Calculated properties

YLa2S3 (P-3m1) by r²SCAN → average Bader volume per La atom 22.6 Å3, average Bader volume per Y atom 15.5 Å3, average Bader volume per S atom 27.7 Å3
C2H3MnN9O (P21/c) by r²SCAN+rVV10 → average Bader volume per Mn atom 10.9 Å3, average Bader volume per C atom 5.0 Å3, average Bader volume per O atom 18.0 Å3, average Bader volume per N atom 12.3 Å3, average Bader volume per H atom 1.9 Å3
Ca8IrPd2 (Cm) by r²SCAN → average Bader volume per Ca atom 20.7 Å3, average Bader volume per Ir atom 56.7 Å3, average Bader volume per Pd atom 56.6 Å3
Tl3Ca7N2 (Cmmm) by r²SCAN → average Bader volume per Ca atom 15.2 Å3, average Bader volume per Tl atom 48.6 Å3, average Bader volume per N atom 20.8 Å3
SnGa2Ba5 (I4/mcm) by r²SCAN → average Bader volume per Ba atom 36.1 Å3, average Bader volume per Ga atom 42.4 Å3, average Bader volume per Sn atom 65.8 Å3
Hf6SnC (R-3) by r²SCAN → average Bader volume per Hf atom 19.6 Å3, average Bader volume per Sn atom 29.1 Å3, average Bader volume per C atom 14.3 Å3
AuRb2SbBr6 (P1) by r²SCAN+rVV10 → average Bader volume per Rb atom 30.4 Å3, average Bader volume per Au atom 30.0 Å3, average Bader volume per Sb atom 20.8 Å3, average Bader volume per Br atom 39.8 Å3
cubic barium metaplumbate (Pm-3m) by r²SCAN → average Bader volume per Ba atom 23.7 Å3, average Bader volume per Pb atom 12.9 Å3, average Bader volume per O atom 14.2 Å3
ZnCs2Te2 (Ibam) by r²SCAN+rVV10 → average Bader volume per Cs atom 42.0 Å3, average Bader volume per Zn atom 16.0 Å3, average Bader volume per Te atom 53.2 Å3
AlNi8 (I4/mmm) by r²SCAN → average Bader volume per Ni atom 11.4 Å3, average Bader volume per Al atom 4.7 Å3
GaCdBaF7 (C2/c) by r²SCAN → average Bader volume per Ba atom 23.7 Å3, average Bader volume per Cd atom 13.7 Å3, average Bader volume per Ga atom 6.4 Å3, average Bader volume per F atom 13.6 Å3
K2CuSe2O6 (C2/m) by r²SCAN+U → average Bader volume per K atom 18.4 Å3, average Bader volume per Cu atom 10.1 Å3, average Bader volume per Se atom 14.4 Å3, average Bader volume per O atom 15.1 Å3
TaZrSe4 (C2/m) by r²SCAN+rVV10 → average Bader volume per Zr atom 13.2 Å3, average Bader volume per Ta atom 13.7 Å3, average Bader volume per Se atom 28.8 Å3
ordered Hf0.75Ti0.25Si (Pm) by r²SCAN → average Bader volume per Hf atom 14.4 Å3, average Bader volume per Ti atom 11.1 Å3, average Bader volume per Si atom 19.2 Å3
PdLa4N (C2/c) by r²SCAN → average Bader volume per La atom 29.0 Å3, average Bader volume per Pd atom 34.8 Å3, average Bader volume per N atom 15.2 Å3
GaSr2SbSe5 (Cmc21) by r²SCAN+rVV10 → average Bader volume per Sr atom 19.3 Å3, average Bader volume per Ga atom 14.4 Å3, average Bader volume per Sb atom 22.1 Å3, average Bader volume per Se atom 33.1 Å3